Calculated properties

Q: What does r2SCAN+rVV10 give for a C atom (in C2H6Al; bonded to 3 H and Al) of the adsorbed product of the step AlMe3 → AlMe2* + Me* on Cu(100) (clean surface) (adsorbed at an areal density of 0.99/nm²) (remark: the product may have lower forms)?
A: The bond length C-H is 1.09 Å, the bond length C-Al is 1.96 Å and the height above the adsorbate-free surface's top heavy atom is 3.4 Å.

Q: What does RPBE on r2SCAN geometries give for Ta diffusion via vacancies in HfB2 (#191) (substitutional on the Hf site, paired with V_Hf) (remark: not checked against measurements; may not be converged with the cell's size)?
A: The solute-vacancy binding energy (positive if they attract) is 0.34 eV.